## Sn8SSe4Te3 (space group Pm)
r2SCAN+rVV10 results
formation energy: -0.4 eV per atom

## InGaO3 (space group R3c), +0.8% biaxial strain in the (0001) plane
DFT-PBEsol results
energy relative to the unstrained cell: 1.692 meV/atom
mean in-plane stress, positive in tension: 3.066 GPa